Simulation summary

amorphous InGaZnO$_4$ surface with OH at an areal density of 6.9 nm⁻², In atom (in ClHInO; bonded to O and Cl, and to 3 O of the surface) of the adsorbed product of the step O-InCl2* + H2O → O-InCl(OH)* + HCl (earlier: InCl3 monomer binds at O-H and loses Cl as HCl), at a coverage of 0.86/nm² by r2SCAN ΔSCF on r2SCAN+rVV10 geometries (remark: its lab check passed, but had no case like this; one small patch, and a learned potential made the glass; the surface is metastable, as it has a lower form; the product may have lower forms) => core-level In 3d5/2 binding-energy shift (relative to the substrate's own line) 0.93 eV, initial-state part of the In 3d5/2 shift (relative to the substrate's own line) 0.69 eV, final-state (screening) part of the In 3d5/2 shift (relative to the substrate's own line) 0.24 eV